ordered Zr$_{0.75}$Ti$_{0.25}$Zn$_2$ (P3m1) | r2SCAN | atomic volume: 16.1 Å³/atom
SrMgSF$_2$ (P4mm) | r²SCAN shifted to the HSE06 gap | real part of the refractive index at 589 nm with the electric field perpendicular to c: 1.82 | c-axis refractive index at 589 nm: 1.77
AgBr$_2$Cl (Cm) | r²SCAN+rVV10 | Bader partial charge averaged over Ag sites: 0.61 e | Bader partial charge averaged over Br sites: -0.07 e | Bader partial charge averaged over Cl sites: -0.47 e
CaY2CSb (P4/mmm) | r2SCAN | density of electronic states at ε$_F$: 0.39 per eV per atom
Zr2Pt2Au (P4/mbm) | r2SCAN | perceptual lightness L*: 73 | a* (CIELAB colour): 3 | b* value: -2 | C*: 4
V$_5$Ga$_4$ (I4/mmm) | r2SCAN | volume-normalised absorption cross-section of a small spherical particle in water over 400–700 nm: 9.2 μm²/μm³ | volume-normalised absorption cross-section of a small spherical particle in water over 700–1350 nm: 3.1 μm²/μm³
Cs$_3$NaCa$_2$F$_9$ (P-3m1) | r2SCAN | enthalpy of formation: -3.25 eV/atom
Y$_3$AgAl$_3$Sn$_2$ (P-62m) | r2SCAN | atomic volume: 22.5 Å³/atom
Tl$_2$GeCl$_4$F$_2$ (C2/m) | r²SCAN+rVV10 | E above hull: 35 meV atom⁻¹ | cohesive energy of the solid: 3.34 eV/atom | volumetric mass density: 5.49 g/cc | formation enthalpy with spin-orbit coupling: -1.546 eV/atom
LaPd$_2$Au (P4/mmm) | r2SCAN | density of electronic states at ε$_F$: 0.23 per eV per atom
Lu$_2$Fe$_3$Si$_5$ (P4/mnc) | r2SCAN | enthalpy of formation: -0.55 eV/atom
C$_{14}$H$_{19}$IN$_2$ (P-1) | r²SCAN+rVV10 | electron density-of-states effective mass: 10 m_0 | effective density of states in the conduction band at room temperature: 8.5e+20 cm^-3 | energy separation between the two lowest conduction bands: 0.00 eV | effective hole mass: 22 m_0 | hole density-of-states effective mass: 13 m_0 | effective density of states for holes at room temperature: 1.2e+21 cm^-3
NaBiCr$_2$O$_8$ (I-4m2) | r2SCAN | electron density-of-states effective mass: 3.1 m_0 | effective density of states in the conduction band at room temperature: 1.4e+20 cm^-3 | energy separation between the two lowest conduction bands: 0.41 eV | effective hole mass: 5.4 m_0 | hole density-of-states effective mass: 6.8 m_0 | effective density of states for holes at room temperature: 4.4e+20 cm^-3
PdPtF$_5$ (C2/c) | HSE06 | calculated energy gap: 0.00 eV
ScMgPt$_2$Ga$_4$ (Amm2) | r2SCAN | imaginary part of the interband dielectric function at 0.5 eV: 60 | imaginary part of the interband dielectric function at 0.75 eV: 45 | imaginary part of the interband dielectric function at 1 eV: 39 | imaginary part of the interband dielectric function at 1.25 eV: 24 | imaginary part of the interband dielectric function at 1.5 eV: 20 | imaginary part of the interband dielectric function at 2 eV: 20
LiB$_6$C (Amm2) | r2SCAN | atomic volume: 7.4 Å³/atom